a free-standing (001) film of 6 cation layers cut from polar orthorhombic (Pca21) HfO2, polar axis c, with 1 × (3 O replaced by 2 N) on each face per 26 Å² cell, faces named by its polarization as cut by LDA on r²SCAN+rVV10 geometries (remark: not checked against measurements; the film left that phase as it relaxed, and what it became depends on the search) -> surface excess energy per unit area, averaged over the top and bottom surfaces and referenced to the crystal and free NH₃ and H₂O at 0 K 5.159 J/m2, energy measured from bulk monoclinic (P21/c) and reservoirs of free NH₃ and H₂O at 0 K 1454.8 meV per cation, ΔE_vac (P+ surface minus P− surface) 1.30 eV